Computed values

Formula  Symmetry  Case  Functional  Remark  Result
Ir2CoZn (100)  I-4m2, #119  5.5 Å thick film  PBEsol  -  vacuum work function 5.26 eV
ScCoPtGa  F-43m, #216  -  PBEsol  -  atomic volume 14.4 Å³ per atom
Co2Pt2Cu3  C2/m, #12  -  PBEsol  -  net spin moment 0.54 μB/atom
CuBi  Pmma, #51  nanosheet, 1 layer thick  LDA  -  electronic density of states near the Fermi level (within about 0.2 eV) 0.286 states/eV per atom
MgYNi2Si2  P-3m1  -  HSE06  -  electronic density of states near the Fermi level (within about 0.2 eV) 0.373 states/eV per atom
Au3Ag3Al2  P-62m  -  PBEsol  -  heat of formation -0.24 eV atom⁻¹
WZnAl2 (100)  I-4m2, #119  9.2 Å thick film  LDA  -  electronic density of states near the Fermi level (within about 0.2 eV) 0.469 states/eV per atom
AgCuHgSnS4  I-4, #82  In_Sn center, site fraction 1/4  MS-B86bl  doubtful: it includes the strain energy of another functional's geometry  substitutional energy -0.16 eV